hydroxylated monoclinic ZrO2(-111), with 4.5 bridging OH per nm², carrying the product of Ru(chd)(CO)3 → Ru(chd)(CO)2* + CO, reaction Ru(chd)(CO)2* + H2 → Ru(chd)(CO)2(H2) (which leaves the surface), surface cell area 1.33 nm² by optB88-vdW//r2SCAN+rVV10 (remark: not checked against measurements) => activation barrier (from the adsorbed state) 0.75 eV, transition-state energy (relative to the separated reactants) 0.61 eV, reaction energy (from the separated reactants to the adsorbed products) 0.24 eV, reaction energy (from the separated reactants to the separated products) 0.99 eV, desorption energy of the gaseous product 0.75 eV
a-HfO₂ slab with 6.7 surface OH per nm², reaction O-H* + Hf(OiPr)4 → O-Hf(OiPr)3* + iPrOH (Hf(OiPr)4 = tetraisopropoxohafnium), surface cell area 2.39 nm² by rev-vdW-DF2//r2SCAN+rVV10 (remark: r2SCAN+rVV10 missed its lab check on barriers; one patch of a glass that a learned potential made) => activation barrier (from the adsorbed state) 0.74 eV, transition-state energy (relative to the separated reactants) -2.12 eV
amorphous Si3N4 with 4.3 NH2 and 4.3 NH per nm², carrying the product of Ru(PhEt)(Et-chd) → Ru(PhEt)* + Et-chd, reaction Ru(PhEt)* + H2 → RuH(PhEt·H)*, surface cell area 1.16 nm² by r2SCAN+rVV10 (remark: not checked against measurements; a lower path may exist; a spin crossing wasn't calculated; includes a rearrangement of the surface; its edge-sharing tetrahedra may be unusually reactive; one patch of a glass that a learned potential made; the precursor's own reaction is doubtful; the reference surface relaxed to a lower form; the slab has a lower form; the surface rearranged as it relaxed) => activation barrier (from the adsorbed state) 0.47 eV
bare TiN(100), reaction MoO2(acac)2 → C10H13MoO6* + H* (by C-H scission, on the surface's metal atoms; MoO2(acac)2 = bis(acetylacetonato)dioxomolybdenum) at a full inhibitor layer of aniline (bound by aniline → C6H6N* + ½ H2; 4.5 per nm²), less one molecule per cell,, 1.78 nm² cell by r2SCAN+rVV10 (remark: not checked against measurements; from a constrained structure, not a true saddle; its electronic state is in doubt; other bonds change too) => activation barrier (from the adsorbed state) 1.08 eV